{"compound": "orthorhombic Sn2SbVO6", "space_group": "Pmm2", "method": "SevenNet-0 (machine-learned potential)", "remark": "doubtful: it relaxed to a cell whose proportions differ from the given one's by over 8%; without LO-TO splitting", "top optical phonon [cm-1]": 724}